At the r²SCAN level, Ni3Co2Pt (Pm) shows a net spin moment of 1.07 μB per atom.

According to r²SCAN, a (0001)-oriented surface of CoNi2Al2 (R-3m) (9.7 Å thin film) has a net spin moment of 0.18 μB per atom.

According to HSE, a (10-11) film of Ti3In2 (slab thickness ca. 8 Å, Miller indices {411} in the underlying cubic lattice, Tl substitution at the outermost In positions) has a net spin moment of 0.72 μB per atom.

According to mBEEF, the (10-10) surface of Fe7GaAl4 (P-3m1) (7.0 Å film) (remark: doubtful: the cells may differ in a second way, such as a distortion that only some of them made, so their differences needn't come from the stated change) has a net spin moment of 1.36 μB per atom.

According to GGA-PBEsol, VSnO4 (Cmmm) has a net spin moment of 0.17 μB per atom.

At the r²SCAN level, the (11-20) surface of Ir2BiO6 (P-31m) (10.6 Å film) (remark: not the ground state) shows a net spin moment of 0.21 μB per atom.

According to MS-PBEl, TaNb3Mn2Ru6 (I4mm) has a net spin moment of 0.74 μB per atom.

At the GGA-PBEsol level, a (100)-oriented surface of YFeF6 (C2/m) (10.5 Å thin film) shows a net spin moment of 0.62 μB per atom.

According to HSE, a (110)-oriented surface of Cs2MnCl6 (Fm-3m) (14.3 Å thin film) has a net spin moment of 0.33 μB per atom.

According to rVV10, a sheet of HfZrVS6 (P312) (1-layer) has a net spin moment of 0.11 μB per atom.

At the GGA-PBEsol level, the (11-20) surface of IrCo2Pt (R-3m) (13.2 Å film) shows a net spin moment of 1.02 μB per atom.

At the HISS level, the (10-11) surface of SrMn2F6 (P-31m) (3.5 Å film) shows a net spin moment of 1.11 μB per atom.

According to r2SCAN+rVV10, CrAlF6 (R-3) has a net spin moment of 0.38 μB per atom.

At the GGA-PBEsol level, a (100)-oriented surface of MnFe3PtNi3 (Imm2) (8.9 Å thin film) shows a net spin moment of 1.74 μB per atom.

At the GGA-PBEsol level, a (11-20) film of Mn2ZnC (about 8 Å thick (on the ordered crystal's own axes), with Fe for the outermost Mn) shows a net spin moment of 0.84 μB per atom.

At the r²SCAN level, the (10-11) surface of Mn3Sb2 (R-3m) (9.0 Å film) shows a net spin moment of 2.26 μB per atom.

At the DFT-LDA level, a (0001)-oriented surface of VSn2 (P6_422) (4.9 Å thin film) shows a net spin moment of 0.94 μB per atom.

According to N12, the (110) surface of MnPd4 (I4/m) (12.9 Å film) (remark: not the ground state) has a net spin moment of 0.97 μB per atom.

At the N12 level, Mn2IrRh2PtGa2 (P-4m2) shows a net spin moment of 1.11 μB per atom.

According to r2SCAN+D3(BJ), SnTaVS6 (Cm) has a net spin moment of 0.22 μB per atom.

At the rVV10 level, MnC2O6 (R-3) shows a net spin moment of 0.33 μB per atom.

At the DFT-LDA level, the (0001) surface of Fe2Co2Ge (R-3m) (8.2 Å film) shows a net spin moment of 1.56 μB per atom.

According to GGA-PBEsol, Ni3Pd2Ag3 (C2) has a net spin moment of 0.21 μB per atom.

According to AM05, a (11-20)-oriented surface of Fe2Co2Ni (R3m) (7.4 Å thin film) has a net spin moment of 1.91 μB per atom.